With DFT-HSE06, we obtain for Cs3AuGe4 (#59) a calculated VBM–CBM gap of 1.37 eV.